Relaxed structures from a DFT study of the gas-phase ligand exchange Hf(CH3)F3 + Al(CH3)3 → Hf(CH3)2F2 + Al(CH3)2F

They can include metastable forms and fragments. Learned potentials proposed many of the starting structures.

The products' complex (1 Al, 4 C, 3 F, 12 H and 1 Hf atoms, singlet), relaxed in ωB97X-D3(BJ):
21
pbc="F F F"
Hf 0.308 -1.371 -0.649
C 2.183 -0.996 -1.733
H 2.506 -1.878 -2.313
H 2.987 -0.74 -1.019
H 2.092 -0.151 -2.44
F -0.552 -2.601 -1.826
F 0.582 0.406 0.531
F -1.396 -0.098 -0.758
Al -0.962 1.334 0.296
C 0.746 -2.658 1.078
H -0.064 -2.632 1.83
H 1.667 -2.309 1.579
H 0.893 -3.712 0.785
C -2.012 1.251 1.926
H -2.02 0.238 2.363
H -3.063 1.538 1.749
H -1.618 1.935 2.696
C -0.622 2.867 -0.845
H -1.558 3.29 -1.247
H 0.017 2.61 -1.707
H -0.114 3.677 -0.294

The products' complex (1 Al, 4 C, 3 F, 12 H and 1 Hf atoms, singlet), relaxed in ωB97X-D3(BJ):
21
pbc="F F F"
Hf 0.058 -0.994 -1.277
C 2.19 -1.212 -1.812
H 2.794 -1.672 -1.011
H 2.644 -0.236 -2.059
H 2.286 -1.856 -2.705
F -0.817 -0.858 -2.966
F 0.173 1.158 -1.067
F -0.364 -2.784 -0.736
Al -0.497 0.934 0.598
C -2.113 -0.132 0.031
H -2.648 -0.082 0.999
H -2.725 0.426 -0.697
H -2.205 -1.204 -0.226
C 0.84 -0.476 1.173
H 0.479 -0.512 2.219
H 0.956 -1.551 0.941
H 1.856 -0.051 1.2
C -0.695 2.526 1.679
H 0.271 3.036 1.83
H -1.38 3.251 1.209
H -1.102 2.291 2.678
